According to HSE06, Hf-site In near the a-HfO2/a-InGaZn4O7 interface (2.0 Å from interface 2 in a-HfO2, coordinated by 8 O) (remark: one site in one model; shallow levels aren't counted; includes a wider rearrangement of the stack) has a thermodynamically stable charge state with E_F at the valence band maximum of amorphous InGaZn4O7 of 1 e and a stable defect charge for the Fermi level at the bottom of the conduction band of amorphous InGaZn4O7 of -1 e.